{"formula": "Hf2NiS4", "sg": "Cm", "xc": "DFT-r2SCAN", "remark": "doubtful: the gap is so narrow that the bands may be inverted", "directionally averaged hole effective mass (harmonic mean) [m_e]": 0.473}
{"formula": "BiCaO2I", "sg": "No. 63", "xc": "DFT-PBEsol", "remark": "doubtful: two programs disagree under PBEsol", "directionally averaged hole effective mass (harmonic mean) [m_e]": 0.834}
{"formula": "ordered RbCl0.2I0.8", "sg": "No. 71", "xc": "DFT-PBEsol", "directionally averaged hole effective mass (harmonic mean) [m_e]": 1.247, "G_Hill [GPa]": 5.73, "polycrystalline Young's modulus (Hill) [GPa]": 14.76, "polycrystalline Poisson's ratio ν (Hill average)": 0.287, "polycrystalline longitudinal sound velocity [km s⁻¹]": 2.334}
{"formula": "AgInGa4Te4Se4", "sg": "P-42m", "xc": "r2SCAN+D4", "directionally averaged hole effective mass (harmonic mean) [m_e]": 0.301}
{"formula": "CdBa2O3", "sg": "No. 71", "xc": "DFT-r2SCAN", "directionally averaged hole effective mass (harmonic mean) [m_e]": 1.286}
{"formula": "Ga5P4As", "sg": "I-4m2", "xc": "DFT (LDA)", "directionally averaged hole effective mass (harmonic mean) [m_e]": 0.169}
{"formula": "ZrMnF6", "sg": "No. 148", "xc": "DFT-PBEsol", "remark": "doubtful", "directionally averaged hole effective mass (harmonic mean) [m_e]": 1.757}
{"formula": "Zn2MgSe3", "sg": "No. 44", "xc": "AM05", "directionally averaged hole effective mass (harmonic mean) [m_e]": 0.314}
{"formula": "NbAlO4", "sg": "No. 65", "xc": "r2SCAN+rVV10", "directionally averaged hole effective mass (harmonic mean) [m_e]": 1.629}
{"formula": "CdPtTaLi", "sg": "No. 216", "xc": "DFT-PBEsol", "directionally averaged hole effective mass (harmonic mean) [m_e]": 0.380, "G_Hill [GPa]": 70.66, "polycrystalline Young's modulus (Hill) [GPa]": 185.4, "elastic constant C11 [GPa]": 213.2, "elastic constant C12 [GPa]": 139.9}
{"formula": "KPbTlBr6", "sg": "P312", "xc": "DFT-r2SCAN", "remark": "doubtful", "directionally averaged hole effective mass (harmonic mean) [m_e]": 3.625}
{"formula": "Cs2SrZn2S4", "sg": "C2/m", "xc": "HLE17", "remark": "doubtful", "directionally averaged hole effective mass (harmonic mean) [m_e]": 1.327}
{"formula": "BiNaK2", "sg": "No. 194", "xc": "DFT-r2SCAN", "directionally averaged hole effective mass (harmonic mean) [m_e]": 0.616}
{"formula": "Ga2AuCuS4", "sg": "No. 82", "xc": "HLE17", "directionally averaged hole effective mass (harmonic mean) [m_e]": 0.640}
{"formula": "SrBaNBr", "sg": "No. 160", "xc": "LAK", "remark": "doubtful", "directionally averaged hole effective mass (harmonic mean) [m_e]": 6.874}
{"formula": "Al2GaAs3", "sg": "No. 20", "xc": "SCAN", "directionally averaged hole effective mass (harmonic mean) [m_e]": 0.210}
{"formula": "ZnAgKS2", "sg": "No. 13", "xc": "AM05", "directionally averaged hole effective mass (harmonic mean) [m_e]": 0.559}
{"formula": "ordered AuSI0.25Br0.75", "sg": "No. 1", "xc": "HSE06+D3(BJ)", "remark": "doubtful", "directionally averaged hole effective mass (harmonic mean) [m_e]": 1.488}
{"formula": "ordered Rb0.5Li0.5Br", "sg": "No. 71", "xc": "DFT-PBEsol", "remark": "doubtful", "directionally averaged hole effective mass (harmonic mean) [m_e]": 1.095}
{"formula": "RbCN", "sg": "No. 59", "xc": "DFT-PBEsol", "directionally averaged hole effective mass (harmonic mean) [m_e]": 3.282, "G_Hill [GPa]": 4.34, "polycrystalline Young's modulus (Hill) [GPa]": 11.89, "polycrystalline Poisson's ratio ν (Hill average)": 0.368, "polycrystalline longitudinal sound velocity [km s⁻¹]": 2.943}
{"formula": "KSrSCl", "sg": "R3m", "xc": "DFT-PBEsol", "remark": "doubtful", "directionally averaged hole effective mass (harmonic mean) [m_e]": 1.563}
{"formula": "CsLiHfBr4Cl2", "sg": "C2", "xc": "SG4", "remark": "doubtful", "directionally averaged hole effective mass (harmonic mean) [m_e]": 6.072}
{"formula": "ordered Ga2S2Te0.5Se0.5", "sg": "No. 44", "xc": "DFT (LDA)", "remark": "doubtful", "directionally averaged hole effective mass (harmonic mean) [m_e]": 0.545}
{"formula": "P4O2S2TeSe", "sg": "No. 8", "xc": "DFT-PBEsol", "directionally averaged hole effective mass (harmonic mean) [m_e]": 0.381}
{"formula": "InLi2RbBr4Cl2", "sg": "No. 2", "xc": "DFT-PBEsol", "remark": "doubtful", "directionally averaged hole effective mass (harmonic mean) [m_e]": 1.714}
{"formula": "OsFeC8O8", "sg": "No. 12", "xc": "DFT-r2SCAN", "directionally averaged hole effective mass (harmonic mean) [m_e]": 2.642}
{"formula": "Mg4O3F2", "sg": "No. 12", "xc": "DFT-PBEsol", "directionally averaged hole effective mass (harmonic mean) [m_e]": 2.549, "G_Hill [GPa]": 74.74, "polycrystalline Young's modulus (Hill) [GPa]": 184.0, "polycrystalline Poisson's ratio ν (Hill average)": 0.231, "polycrystalline longitudinal sound velocity [km s⁻¹]": 8.111}
{"formula": "TiBaN2", "sg": "No. 129", "xc": "TASK", "directionally averaged hole effective mass (harmonic mean) [m_e]": 0.847}
{"formula": "ordered ZnGe0.5Si0.5Sb2", "sg": "No. 82", "xc": "DFT-r2SCAN", "directionally averaged hole effective mass (harmonic mean) [m_e]": 0.083, "max. Γ phonon freq. (computed cell) [1/cm]": 332.2}
{"formula": "InZnAsSe", "sg": "No. 160", "xc": "TASK", "directionally averaged hole effective mass (harmonic mean) [m_e]": 0.197}
{"formula": "AuCuS4Cl2", "sg": "No. 5", "xc": "vdW-DF3-opt2", "directionally averaged hole effective mass (harmonic mean) [m_e]": 1.558, "max. Γ phonon freq. (computed cell) [1/cm]": 621.2, "enthalpy of mixing ΔH_mix from the C2221 end members AuS2Cl and CuS2Cl [meV atom⁻¹]": 2.857}
{"formula": "SnAlAgS4", "sg": "No. 82", "xc": "DFT-r2SCAN", "directionally averaged hole effective mass (harmonic mean) [m_e]": 1.790}